First-principles data

Q: What does PBEsol give for InGa2AlO6 [R3] (R3 order with 77% unlike pairs) (remark: doubtful: it includes the strain energy of another functional's geometry)?
A: The energy relative to the R3 ordering with 54% unlike pairs is 12.69 meV/atom.

Task: estimate the MACE-MPA-0 (machine-learned potential) result for ScInGa2O6 [R3] (R3 order with 46% unlike pairs).
Answer: energy relative to the R3 ordering with 54% unlike pairs 9.618 meV/atom